| crystal | symmetry | system | theory | result |
|---|---|---|---|---|
| GeIrSe | No. 14 | - | r2SCAN+rVV10 | net moment 0.00 μB/atom |
| LiAg2AsTeS3 | Pmn21 | - | DFT-r2SCAN | shear modulus 12 GPa; Young's modulus 32 GPa |
| patronite vanadium tetrasulfide | No. 15 | (010)-oriented surface | DFT-r2SCAN | surface energy 0.04 J/m2 |
| Ta3B2N | No. 65 | - | DFT-r2SCAN | volume 11.2 Å³/atom |
| copper(II) chromate | No. 63 | - | HSE06, on the structure from r2SCAN+U | electronic permittivity 4.37 |
| Tl4CdNb2O8 | No. 2 | - | DFT-HSE06 | volume 22.0 Å³/atom |
| FeZn3 | No. 59 | - | DFT-r2SCAN | density 7.86 g/cm³; cohesive energy 2.21 eV/atom; states at Fermi level 0.472 per eV per atom |
| ThSb2O7 | No. 74 | wavelength: 248, thickness: 2000, diameter: 80, bias: 5, gap: HSE06, bands: semilocal | HSE06, with r2SCAN's spin-orbit correction | theoretical band gap in the photodiode 3.57 eV |
| L-antimony(III) oxyfluoride | No. 62 | - | DFT-HSE06 | energy of formation -1.79 eV/atom |
| Ba3SrHgMn2O9 | P321 | - | r2SCAN+U | shear modulus 50.3 GPa; Young's modulus 130 GPa |
| PbLuMn2Te8 | No. 38 | - | r2SCAN+rVV10, from the optical spectrum | plasma energy of the free electrons 5.02 eV |
| KPrSnSe3 | P3m1 | (0001) surface | r2SCAN+rVV10 | surface energy 0.36 J/m2 |
| SrMg(TeO3)2 | No. 62 | - | DFT-r2SCAN | energy of formation -2.00 eV/atom |
| Mg2ZnO3 | No. 71 | (001)-oriented surface | DFT-r2SCAN | surface energy 1.01 J/m2 |
| LiTi4N5 | No. 87 | spin-orbit: if heavy | anisotropic Eliashberg theory in r2SCAN | superconducting temperature by anisotropic Eliashberg theory in r2SCAN, with any correction for spin-orbit coupling 6.4 K |
| K5Au(CN)4 | No. 160 | - | DFT-HSE06 | theoretical band gap 2.95 eV |